Ru [Fm-3m], (111) surface, 8.7 Å film by PBEsol => surface energy 2.89 J/m²
ScInGa2O6 [P-3m1], (10-10) surface, 8.6 Å film by PBE (remark: doubtful: it includes the strain energy of another functional's geometry) => surface energy 0.95 J/m²
ordered Hf₀.₇₅Zr₀.₂₅N [R-3m], (11-20) facet, d_slab = 4.8 Å by LDA (remark: doubtful: it includes the strain energy of another functional's geometry) => surface energy 3.43 J/m²
ordered ZnS₀.₇₅Se₀.₂₅ [P3m1], (11-20) facet, d_slab = 9.6 Å by PET-OMat-S+D3(BJ) (machine-learned potential) => surface energy 0.58 J/m²
barite-type KO₄Cl, (0 0 1) facet, d_slab = 3.6 Å by PET-MAD-S 1.6+D3(BJ) (machine-learned potential) => surface energy 0.24 J/m²
ordered In₀.₅Ga₀.₅P₀.₇₅As₀.₂₅ [R3m], (11-20) facet, d_slab = 4.1 Å by PBE+D3 (remark: doubtful: it includes the strain energy of another functional's geometry) => surface energy 0.58 J/m²
Ag2CuSn [Pmn21], (100) surface, 9.2 Å film by PBEsol => surface energy 0.80 J/m²
Sr3Hg2 [P4/mbm], (100) surface, 13.7 Å film by MACE-MPA-0 (machine-learned potential) => surface energy 0.43 J/m²
CoNiAl₂ [P4/mmm], (1 1 0) facet, d_slab = 6.1 Å by MEAM (force field) => surface energy 1.49 J/m²
NiPdSi [F-43m], (110) surface, 7.8 Å film by PBE => surface energy 1.31 J/m²
ordered Ga₀.₅Al₀.₅ [R-3m], (10-10) facet, d_slab = 5.0 Å by PBEsol => surface energy 0.69 J/m²
ordered GaP₀.₅As₀.₅ [C2/m], (0 0 1) facet, d_slab = 13.6 Å by PET-OMat-S (machine-learned potential) => surface energy 0.85 J/m²
TiPtSiGe [Pmn21], (100) surface, 3.6 Å film by PBE => surface energy 1.27 J/m²
MoP [P-6m2], (11-20) surface, 9.6 Å film by PBE (remark: doubtful: it includes the strain energy of another functional's geometry) => surface energy 2.48 J/m²
KNaH2 [P4/mmm], (110) surface, 12.8 Å film by PET-OMat-S (machine-learned potential) => surface energy 0.09 J/m²
GaAlN2 [Cm], (010) surface, 7.9 Å film by PBE+D3(BJ) (remark: doubtful: it includes the strain energy of another functional's geometry) => surface energy 2.30 J/m²
ZnBi [Pbca], (0 0 1) facet, d_slab = 8.3 Å by r2SCAN+D3(BJ) (remark: doubtful: it includes the strain energy of another functional's geometry) => surface energy 0.37 J/m²
marcasite ruthenium diphosphide, (1 0 0) facet, d_slab = 10.2 Å by PBE+D2 (remark: doubtful: it includes the strain energy of another functional's geometry) => surface energy 2.89 J/m²
CoAgAl₂ [P4/mmm], (1 1 0) facet, d_slab = 8.1 Å by vdW-DF-C09 (remark: doubtful: it includes the strain energy of another functional's geometry) => surface energy 1.81 J/m²
δ′-niobium mononitride [P6₃/mmc], (10-10) facet, d_slab = 10.3 Å by PBEsol (remark: doubtful: it includes the strain energy of another functional's geometry) => surface energy 2.65 J/m²
TiVC2 [P4/mmm], (110) surface, 12.6 Å film by PBEsol => surface energy 1.55 J/m²
NaTl-type LiZn [Fd-3m], (1 1 1) facet, d_slab = 14.0 Å by PET-OMat-S (machine-learned potential) => surface energy 1.21 J/m²
Cr₂C (dichromium carbide) [P-3m1], (10-10) facet, d_slab = 9.7 Å by SevenNet-l3i5 (machine-learned potential) => surface energy 2.92 J/m²
HfNi₂Sb [P6₃/mmc], (10-10) facet, d_slab = 7.3 Å by SevenNet-0 (machine-learned potential) => surface energy 1.59 J/m²
CaBeZnGe₂ [P4/nmm], (1 0 0) facet, d_slab = 4.0 Å by PBE (remark: doubtful: it includes the strain energy of another functional's geometry) => surface energy 0.80 J/m²
WPb₂ [P6₂22], (0001) facet, d_slab = 12.7 Å by PET-OMAD-S (machine-learned potential) => surface energy 0.50 J/m²
NaAlSi [P4/nmm], (1 0 0) facet, d_slab = 4.1 Å by r²SCAN (remark: doubtful: it includes the strain energy of another functional's geometry) => surface energy 0.70 J/m²
RbAlO₂ (rubidium aluminate) [Pna2₁], (1 0 0) facet, d_slab = 8.5 Å by MACE-MPA-0 (machine-learned potential) => surface energy 0.68 J/m²
Ta₃CN₂ [Amm2], (0 1 0) facet, d_slab = 18.5 Å by PBE => surface energy 3.05 J/m²
Li₃Ag [P6₃/mmc], (0001) facet, d_slab = 11.6 Å by PBEsol => surface energy 0.72 J/m²
CV₂ [P-3m1], (10-10) facet, d_slab = 12.4 Å by PBEsol => surface energy 3.55 J/m²
ilmenite cadmium metastannate, (0001) facet, d_slab = 19.7 Å by LDA => surface energy 0.74 J/m²